DFT results

According to DFT-r2SCAN, La(CN2)Br (P21/m) (at 300 K) has a lattice thermal conductivity along the a axis within a single 100 nm grain of 3.5 W m⁻¹ K⁻¹, a b-axis κ_ph within one 100 nm crystallite of 3.1 W m⁻¹ K⁻¹ and an intragranular κ_lat along the c axis (grain size 100 nm) of 2.3 W m⁻¹ K⁻¹.

According to DFT-r2SCAN, ErMoO4F (P2_1/c, monoclinic) (600 K) has a lattice thermal conductivity along the a axis within a single 100 nm grain of 1.4 W m⁻¹ K⁻¹, a b-axis κ_ph within one 100 nm crystallite of 1.3 W m⁻¹ K⁻¹ and an intragranular κ_lat along the c axis (grain size 100 nm) of 1.5 W m⁻¹ K⁻¹.

At the r2SCAN+U level, Ag2FeInO4 (P-3m1, trigonal) (600 K) shows a lattice thermal conductivity along the a axis within a single 100 nm grain of 4.7 W m⁻¹ K⁻¹, a b-axis κ_ph within one 100 nm crystallite of 4.7 W m⁻¹ K⁻¹ and an intragranular κ_lat along the c axis (grain size 100 nm) of 5.4 W m⁻¹ K⁻¹.

According to DFT-r2SCAN, La6MnGe2S14 (P3, trigonal) (300 K) has a lattice thermal conductivity along the a axis within a single 100 nm grain of 1.1 W m⁻¹ K⁻¹, a b-axis κ_ph within one 100 nm crystallite of 1.1 W m⁻¹ K⁻¹ and an intragranular κ_lat along the c axis (grain size 100 nm) of 1.5 W m⁻¹ K⁻¹.

At the r2SCAN+U level, CoIn2GeO6 (R3) (at 600 K) shows a lattice thermal conductivity along the a axis within a single 100 nm grain of 3.3 W m⁻¹ K⁻¹, a b-axis κ_ph within one 100 nm crystallite of 3.3 W m⁻¹ K⁻¹ and an intragranular κ_lat along the c axis (grain size 100 nm) of 3.0 W m⁻¹ K⁻¹.

According to r2SCAN+U, Mn4SiO7 (P63) (at 600 K) has a lattice thermal conductivity along the a axis within a single 100 nm grain of 1.5 W m⁻¹ K⁻¹, a b-axis κ_ph within one 100 nm crystallite of 1.5 W m⁻¹ K⁻¹ and an intragranular κ_lat along the c axis (grain size 100 nm) of 3.2 W m⁻¹ K⁻¹.

According to r2SCAN+U, Ni2MnPtO8 (P2/m, monoclinic) (600 K) (remark: metallic, and in good metals electrons carry most of the heat; the lattice part leaves out scattering by electrons, so may be too high) has a lattice thermal conductivity along the a axis within a single 100 nm grain of 4.9 W m⁻¹ K⁻¹, a b-axis κ_ph within one 100 nm crystallite of 8.0 W m⁻¹ K⁻¹ and an intragranular κ_lat along the c axis (grain size 100 nm) of 5.5 W m⁻¹ K⁻¹.

At the r2SCAN+U level, ZnMnSnO4 (P4_122, tetragonal) (300 K) shows a lattice thermal conductivity along the a axis within a single 100 nm grain of 3.3 W m⁻¹ K⁻¹, a b-axis κ_ph within one 100 nm crystallite of 3.3 W m⁻¹ K⁻¹ and an intragranular κ_lat along the c axis (grain size 100 nm) of 3.7 W m⁻¹ K⁻¹.